Simulation summary

Crystal, Symmetry, Case, Functional, Remark, Highest phonon wavenumber at q = 0 (without LO–TO splitting) [cm^-1]
Al₃Co, P4/mmm, -, EAM (force field), without LO-TO splitting, 301
hcp argon, P6₃/mmc, at p = 8 GPa, rVV10, without LO-TO splitting, 214
Al₂Ga₄N₄PSb, Cm, "biaxially strained by +3% in the (100) plane, cell otherwise fixed", r2SCAN, without LO-TO splitting, 594
Ba2TiCuN, P4/mmm, -, MACE-MPA-0 (machine-learned potential), without LO-TO splitting, 199
SrCd5, P6/mmm, -, r2SCAN, without LO-TO splitting, 133
Ti2Se, P63/mmc, -, HSE06, without LO-TO splitting, 348
AlLa₃Zn₂, P4/mmm, -, PBEsol, without LO-TO splitting, 205
Mo₅Ta, Cmmm, under biaxial strain of +2% in the (001) plane, EAM (force field), without LO-TO splitting, 272
B₂BrI₅, Pm, at p = 8 GPa, optB88-vdW, without LO-TO splitting, 746
Mg₃O₅Zn₂, R-3m, -, MACE-MPA-0 (machine-learned potential), without LO-TO splitting, 565
Br₄HgLi₂, I-42m, at p = 0.5 GPa, r2SCAN, without LO-TO splitting, 330
wurtzite CdSe, P63mc, +0.75% uniaxial strain along [11-20], r2SCAN, without LO-TO splitting, 184
B₂O₆SrTl, R-3, -, r2SCAN, without LO-TO splitting, 1242
Ag₂Si₄TiZr, P4mm, -, PBEsol, without LO-TO splitting, 331
Ta4C2SiGe, P-6m2, -, PBEsol, without LO-TO splitting, 652
AuCd₂Zr, P4/mmm, -, r2SCAN, without LO-TO splitting, 189
Cd₃MnSe₄, R3m, -, HSE12s, not the ground state; without LO-TO splitting, 228
stannite Ag₂S₄SiZn, -, -, PET-OMAD-S (machine-learned potential), without LO-TO splitting, 497
AlBaIn, I4/mmm, -, PBEsol, without LO-TO splitting, 206
I₆LiRbTe, P312, -, PBEsol, without LO-TO splitting, 242
CsCaI3, Cmcm, on the lattice of CsPbI3, PBEsol, without LO-TO splitting, 173
Cu₃F₂Se, Immm, lattice fixed to that of Ag₃SeF₂, SevenNet-0 (machine-learned potential), doubtful: it relaxed to a cell whose proportions differ from the given one's by over 8%; without LO-TO splitting, 271
Bi2OS2, Cmc21, -, PBEsol, without LO-TO splitting, 418
RhV, Cmmm, -, GAM, without LO-TO splitting, 294